Calculated properties

formula & symmetry & case & method & specific surface energy [J m⁻²] \\
\hline
(11-20)-oriented FeCo surface & No. 166 & d_slab = 3.7 Å & EAM (force field) & 2.04 \\